DFT results

## amorphous In-Ga-Zn oxide (In:Ga:Zn = 1:3:2), O atom (bonded to 1 In, 1 Ga and 2 Zn; 2.81 Å from the defect) at an O vacancy holding one H (charge +1; as H on metal; the missing O was bonded to 2 Ga and 1 Zn; nearest metals Ga at 1.8 Å, Ga at 1.9 Å, Zn at 2.2 Å, Ga at 2.9 Å and Zn at 3.4 Å)
r2SCAN meta-GGA results
remark: such values missed their lab check; a learned potential made the glass
¹⁷O C_Q: 3.50 MHz
electric-field-gradient (EFG) asymmetry η: 0.72

## C-site vacancy in the interface region of SiO2 on a 4H-SiC(1-100) substrate, 2.1 Å into the 4H-SiC from interface 2, at a site bonded to 4 Si, Fermi level at the VBM of 4H-SiC, against graphite
r2SCAN meta-GGA results
remark: one site in one model; not checked against measurements
defect formation energy E_f for q = 0: 4.73 eV
defect formation energy E_f for q = -1: 6.92 eV
defect formation energy E_f for q = -2: 9.45 eV

## single Ge vacancy in the near-interface region of HfO2 on (001)-oriented Ge, 4.7 Å into the Ge from interface 1, the upper (001) face of Ge against HfO2, at a site bonded to 4 Ge
HSE06 hybrid DFT results
remark: one site in one model; not converged with the cell's size; this method missed its lab check
-1/-2 trap level above the valence band edge of amorphous HfO2: 2.00 eV
(-1/-2) charge transition level below the CBM of amorphous HfO2: 3.56 eV

## rutile GeO2 (P42/mnm), Mo on Ge's site, charge +1, spin 1/2, about D2h symmetry, nucleus: O with 2 Ge at 1.89 to 1.94 Å and 1 Mo at 1.94 Å, 1.94 Å from the atom with the most spin, mean of 4 alike
HSE06 hybrid DFT results
local p-channel spin population (PAW-sphere projection): -0.008 electrons